CaY3ZnInSe8 (R3m), (01-12) surface
functional: r2SCAN+rVV10
surface formation energy: 0.58 J/m^2